r²SCAN predicts that BaPt3Ga5 (Cmcm) has an imaginary part of the interband dielectric function at 0.5 eV of 63, an imaginary part of the interband dielectric function at 0.75 eV of 47, an imaginary part of the interband dielectric function at 1 eV of 39, an imaginary part of the interband dielectric function at 1.25 eV of 29, an imaginary part of the interband dielectric function at 1.5 eV of 21 and an imaginary part of the interband dielectric function at 2 eV of 12.

r2SCAN+U+rVV10 predicts that MnH10As4O16 (P-1) has an arsenic 4p occupation number per atom of 1.2, a mean energy of the filled arsenic 4p states measured from the valence band edge of -6.64 eV, an oxygen 2p occupation number per atom of 5.0 and a mean energy of the filled oxygen 2p states measured from the valence band edge of -4.42 eV.

r2SCAN+rVV10 predicts that 151Eu Mössbauer spectroscopy of europium oxyiodide (P4/nmm) has a Eu Mössbauer isomer shift with respect to EuF3 of 0.1 mm/s.

r²SCAN predicts that AgPdSnS4 (Imma) has a net spin moment of 0.00 μB/atom.

r2SCAN+rVV10 predicts that Tl9YSe6 (I4/m) has a ΔE_hull of 13 meV/atom, a cohesive energy E_c of 3.32 eV per atom, a density of 8.70 g cm⁻³ and a ΔE_f with SOC of -0.644 eV per atom.

r2SCAN shifted to the HSE06 gap gives ScRuH3 (Cmc21) a refractive index n_a at 589 nm of 4.25, an index of refraction along b at a wavelength of 589 nm of 4.36 and a refractive index along the c axis at 589 nm of 4.35.

r²SCAN predicts that Mg8Pd2Al (C2/m) has a Mg–Pd nearest-neighbor distance of 2.60 Å and a Mg–Al nearest-neighbor distance of 2.91 Å.

r²SCAN predicts that CuCo5Se8 (F-43m) has a V_zz(Cu) of 0.00 ×10²¹ V/m².

r²SCAN predicts that CaRh2IrGa4 (R-3m) has an absorption cross section per unit volume of a small sphere in water from 400 to 700 nm of 18 μm²/μm³ and an absorption cross section per unit volume of a small sphere in water from 700 to 1350 nm of 5.6 μm²/μm³.

r²SCAN predicts that Cu2Au5Zn5 (C2/m) has a mean imaginary part of the interband dielectric function from 800 to 2500 nm of 32.

HSE06 gives TiSbS2 (C2/c) a calculated bandgap energy of 0.00 eV.

r²SCAN predicts that Li2Eu5O8 (C2/m) has a stiffness matrix element C11 of 187 GPa, a stiffness matrix element C12 of 73.6 GPa, a stiffness matrix element C13 of 101 GPa, a stiffness matrix element C22 of 212 GPa, a stiffness matrix element C23 of 73.0 GPa and a stiffness matrix element C33 of 260 GPa.